Simulation summary

Q: What does r2SCAN+rVV10 give for one Ag atom on free-standing pristine graphene (where it lands)?
A: The Bader charge on the Ag atom is 0.01 e, the Hirshfeld spin population of Ag, N↑ − N↓ is 0.86 μB, the total spin moment of the cell is 1 μB and the distance of closest approach between Ag and C atoms is 2.75 angstrom.

Task: estimate the harmonic transition-state theory on optB88-vdW//rev-vdW-DF2 result for CH₃C(ads) → CH₃(ads) + C(ads) on Ir(211) (remark: the same calculation in rev-vdW-DF2 missed its lab check on barriers).
Answer: decadic logarithm of the forward rate coefficient in s⁻¹ at 200 °C -2.5, decadic logarithm of the forward rate coefficient in s⁻¹ at 300 °C 0.3, decadic logarithm of the forward rate coefficient in s⁻¹ at 400 °C 2.3 and log10 of the site-normalized backward rate constant in s⁻¹ at unit coverages, 300 °C 2.7

Task: estimate the r2SCAN+rVV10 result for a freestanding ZrO₂ membrane with (011) faces and 12 cation layers, derived from the polar oIII polymorph (Pca2_1) (c-axis polarization, 38 Å² cell, 3 H₂O added to each surface, 1 H⁺ relocated from the positively poled to the negatively poled surface) (remark: not checked against measurements).
Answer: effective co-ordination number of cation layer 7, counting inwards from the face with positive bound polarisation charge 6.8, effective co-ordination number of cation layer 8, counting inwards from the face with positive bound polarisation charge 6.8, effective co-ordination number of cation layer 9, counting inwards from the face with positive bound polarisation charge 6.8, effective co-ordination number of cation layer 10, counting inwards from the face with positive bound polarisation charge 6.7, effective co-ordination number of cation layer 11, counting inwards from the face with positive bound polarisation charge 6.7 and effective co-ordination number of cation layer 12, counting inwards from the face with positive bound polarisation charge 6.4

Q: What does r2SCAN+rVV10 give for wurtzite GaN with Li on 4.17% of the cation sites and Nb on 4.17% of the cation sites (stress-free, one quasi-random Ga44Li2Nb2N48 cell, single domain) (remark: not checked against measurements)?
A: The elastic modulus C11 is 334 GPa, the elastic modulus C12 is 131 GPa, the elastic modulus C13 is 98 GPa, the elastic modulus C33 is 358 GPa and the elastic modulus C44 is 88 GPa.

Q: What does r2SCAN+rVV10 give for the reaction CF3COOH → O2CCF3* + H* on amorphous Al2O3 with 7.2 OH per nm² (1.11 nm² cell) (remark: one patch of a glass that a learned potential made; other bonds change too; the slab has a lower form)?
A: The dTS(H–O) of the bond formed in the reaction is 1.17 angstrom, the dTS(O–Al) of the bond formed in the reaction is 1.92 angstrom, the O–H separation at the saddle point for the bond that breaks is 1.26 angstrom and the lower bound on the saddle-point imaginary frequency is 192 cm^-1.

Task: estimate the r2SCAN with a full core hole result for an O atom (neighbours Ga at 1.87 Å (which has 4 O), Ga at 1.92 Å (5 O), In at 2.09 Å (5 O); 2.91 Å from the defect) at an O vacancy (charge 0; the missing O was bonded to 2 In and 1 Ga; nearest metals In at 1.4 Å, Ga at 1.7 Å, In at 2.2 Å, Ga at 3.7 Å and Ga at 3.7 Å) in amorphous InGaZnO₄ (spectrum broadened by 1 eV, photon energies calibrated using the experimental ZnO peak) (remark: such values missed their lab check; a learned potential made the glass).
Answer: O K-edge absorption threshold (taken at a cross-section of 0.25 Mb) 531.57 eV, O K-edge XAS centroid (528–548 eV) 538.49 eV, oxygen K-edge absorption peak energy (1st of 2 peaks) 535.6 eV and O K-edge absorption peak energy (2nd of 2 peaks) 541.8 eV

Task: estimate the ωB97M-V//ωB97X-D3(BJ) result for the gas-phase reaction CoCp2 + Si(OH)(NH2)3 → Co(OSi(NH2)3)Cp + CpH (second reactant: a molecular model of a silanol on nitride; surface modeled: silicon nitride) (remark: another of the model's groups binds in the highest saddle, which may lie too low).
Answer: Eckart tunneling factor at the highest transition state (100 °C, quartet path) 0.84, Eckart tunneling factor at the highest transition state (200 °C, quartet path) 0.84, Eckart tunneling factor at the highest transition state (300 °C, quartet path) 0.85 and Eckart tunneling factor at the highest transition state (400 °C, quartet path) 0.86

Task: estimate the B2GP-PLYP-D3(BJ)//ωB97X-D3(BJ) result for gaseous c-C6H12 (name: cyclohexane).
Answer: vertical ionization energy 10.43 eV and ionization energy (adiabatic) 9.69 eV

Q: What does RPBE//rev-vdW-DF2 give for CH* → C* + H* on Co/Si-terminated CoSi(100)?
A: The forward barrier Ea,fwd, referenced to the adsorbed reactant is 1.90 eV.

Q: What does r2SCAN-D4//ωB97X-D3(BJ) give for the reactant complex of the gas-phase reaction Ru(dmbd)(CO)2 + cyclo[NHSiH2NHSiH2] → RuH(cyclo[NSiH2NHSiH2])(dmbd)(CO)2 (singlet; second reactant: a molecular model of a silazane ring of two Si; surface modeled: silicon nitride; dmbd: 2,3-dimethylbutadiene) (remark: not checked against measurements; a structure keeps a stray imaginary mode)?
A: The 298 K enthalpy referenced to the isolated reactants is -121.4 kJ mol⁻¹.

Task: estimate the harmonic transition-state theory on optB88-vdW//rev-vdW-DF2 result for the reaction AlH2(iPr-amd)* → AlH(iPr-amd)* + H* on Co(0001) (iPr-amd: N,N'-diisopropylacetamidinate) (remark: the same calculation in rev-vdW-DF2 missed its lab check on barriers).
Answer: decadic logarithm of the forward rate coefficient in s⁻¹ at 200 °C 10.9, decadic logarithm of the forward rate coefficient in s⁻¹ at 300 °C 11.1, decadic logarithm of the forward rate coefficient in s⁻¹ at 400 °C 11.3 and log10 γ at 300 °C, γ = reaction probability per gas-surface collision 0.0

Task: estimate the rev-vdW-DF2//r2SCAN+rVV10 result for the reaction OH* + HexSH → C6H13S* + H2O (HexSH = hexanethiol) on methylated amorphous SiO2 (a model of SiOCH), with 2.8 Si-CH3 and 1.4 OH per nm² (1.45 nm² cell) (remark: r2SCAN+rVV10 missed its lab check on barriers; one patch of a glass that a learned potential made; the slab may have a lower form).
Answer: reaction barrier from the adsorbed state 1.63 eV and ETS relative to the separated reactants 0.82 eV